Task: estimate the GGA-PBE result for Li2WO4 [Fd-3m].
Answer: density ρ 5.56 g/cm^3, E_compound − E_competing phases 10 meV atom⁻¹ and cohesive energy E_c 5.69 eV per atom

Q: What does GGA-PBE give for NaOCN [I-4]?
A: The density ρ is 1.43 g/cm^3, the E_compound − E_competing phases is 49 meV atom⁻¹ and the cohesive energy E_c is 5.25 eV per atom.

Q: What does r²SCAN give for Ba2Ag9Al8 [R-3m]?
A: The density ρ is 6.51 g/cm^3, the E_compound − E_competing phases is 32 meV atom⁻¹, the cohesive energy E_c is 3.27 eV per atom and the density of states at the Fermi level is 0.36 per eV per atom.

Task: estimate the r²SCAN result for SrMnAs2 (strontium manganese arsenide) [Pnma].
Answer: density ρ 5.18 g/cm^3, E_compound − E_competing phases -11 meV atom⁻¹, cohesive energy E_c 3.63 eV per atom and density of states at the Fermi level 0.07 per eV per atom